Calculated properties

1. Pt$_3$Cd [Pm$\bar{3}$m]: AM05 atomic volume 15.7 Å^3/atom